Computed values

diamond cubic Si in Fd-3m, Pt on Si's site, in its lowest form at each charge by HSE06 (remark: the spin is unsure) => transition level above the valence band top at a hydrostatic volume change of -1.5% (+1/0) 0.325 eV, transition level above the valence band top at a hydrostatic volume change of +1.5% (+1/0) 0.341 eV, transition level above the valence band top at -2% biaxial strain in the (001) plane in the most favourable orientation (+1/0) 0.048 eV, transition level above the valence band top at +2% biaxial strain in the (001) plane in the most favourable orientation (+1/0) 0.110 eV, transition level above the valence band top at -1% strain under uniaxial stress along [110] in the most favourable orientation (+1/0) 0.209 eV, transition level above the valence band top at +1% strain under uniaxial stress along [110] in the most favourable orientation (+1/0) 0.260 eV